DFT results

We ran r²SCAN with HSE06 band edges on a Zn-on-Ge antisite defect (Zn_Ge) in orthorhombic CZGeS (under the most favorable growth conditions for the defect) and found that its formation energy with Fermi level in mid gap is 1.32 eV.
We ran r2SCAN on a (010)-oriented farringtonite magnesium orthophosphate surface (terminated by a half-occupied layer of Mg over O) and found that its filled surface states above valence top is 0.64 eV, its empty surface states below conduction bottom is 1.11 eV and its tensile surface stress averaged over directions is -0.5 N/m.
When Al incorporated on the Hf sublattice (Al_Hf) in calcium hafnium sulfide (space group Pnma) (under the most favorable growth conditions for the defect) is calculated with r²SCAN with HSE06 band edges (remark: further charges may be stable), the formation energy with Fermi level at valence band top (charge +3) is -0.17 eV, the formation energy with Fermi level at valence band top (charge +1) is 1.25 eV and the formation energy with Fermi level at valence band top (charge -1) is 1.88 eV.
When a (100)-oriented Ni2Pt surface (space group C2/m) (terminated by NiPt over 2 Ni) is calculated with r2SCAN, the tensile surface stress averaged over directions is 2.7 N/m.
We ran r2SCAN on a (100)-oriented manganese disilicide surface (space group P4/mmm) (terminated by a half-occupied layer of Si over Mn) and found that its surface energy is 1.9 J/m².
When a (010)-oriented K2Fe(SO4)F3 surface (space group Pbcn) (terminated by 2 O over S, 2 O, 2 K, F and 2 F, from the bulk band edges) is calculated with HSE06, the ionization potential is 8.8 eV.
When a Ca-on-Zr antisite defect (Ca_Zr) in CaZr2TeO8 (space group Cmmm) (under the most favorable growth conditions for the defect) is calculated with r²SCAN with HSE06 band edges, the formation energy with Fermi level in mid gap is 1.92 eV.
We ran r²SCAN with HSE06 band edges on O on Te's site in RuTe2 (space group Pa-3) (in the growth that favours it most) (remark: further charges may be stable) and found that its formation energy with Fermi level in mid gap is 2.50 eV.
We ran r2SCAN on a (112)-oriented La2Ni4GaP3 surface (space group P-4m2) (terminated by NiP over La2Ni2GaP) and found that its surface energy is 1.1 J/m².
We ran HSE06 on a Si monovacancy (V_Si) in silicon(IV) selenide (space group I-42d) (remark: further charges may be stable) and found that its transition level above valence band (0/-2) is 2.07 eV, its transition level below conduction band (0/-2) is 1.21 eV, its transition level above valence band (-2/-4) is 3.08 eV and its transition level below conduction band (-2/-4) is 0.20 eV.
We ran r²SCAN+rVV10 with HSE06 band edges on a P monovacancy (V_P) in Sr2CaP2 (space group Ibam) (under the most favorable growth conditions for the defect) and found that its formation energy with Fermi level in mid gap is 0.86 eV.
We ran RPA+ on r²SCAN's orbitals on interstitial H (H_i) diffusion in beryllium monoxide (wurtzite, q=-1) (remark: this method missed its lab check) and found that its migration barrier (within the (0 0 1) plane) is 1.39 eV.